{"formula": "tetragonal KLaRu2O6", "sg": "P4/mmm", "case": "+2.4% shear deformation between [110] and [001]", "xc": "PBEsol", "mean nearest-neighbour distance [Å]": 2.088, "shortest O–neighbor distance in the first coordination shell [Å]": 1.861, "longest O bond length in the first coordination shell [Å]": 1.997}
{"formula": "tetragonal Sc4YN5", "sg": "I4/mmm", "case": "+1% uniaxial deformation along [001], cell otherwise fixed", "xc": "PBEsol", "mean nearest-neighbour distance [Å]": 2.227, "shortest N–neighbor distance in the first coordination shell [Å]": 2.212, "longest N bond length in the first coordination shell [Å]": 2.411}
{"formula": "tetragonal Ruddlesden-Popper Sr3Hf2O7", "sg": "I4/mmm", "case": "+1.6% biaxial strain parallel to (001), zero out-of-plane strain", "xc": "r2SCAN", "mean nearest-neighbour distance [Å]": 2.204, "shortest Hf–neighbor distance in the first coordination shell [Å]": 2.063, "longest Hf bond length in the first coordination shell [Å]": 2.087}
{"formula": "SnO", "case": "freestanding sheet, uniaxial ε = +4.8% along the shortest lattice translation", "xc": "PBE", "mean nearest-neighbour distance [Å]": 2.223, "vertical distance between the top and bottom atoms [Å]": 2.346, "shortest O–neighbor distance in the first coordination shell [Å]": 2.223, "longest O bond length in the first coordination shell [Å]": 2.280, "in-plane transverse strain [%]": -4.731}